Simulation summary

N at the Σ9 (114)[1-10] symmetric tilt grain boundary in fcc Rh (interstitial, 0.82 solute atoms per nm²) was studied in r²SCAN, where its minimum N-Rh distance equals 1.88 Å, its q_Bader(N solute) equals -0.79 e and its change in grain boundary normal expansion with respect to the clean boundary equals 0.06 Å.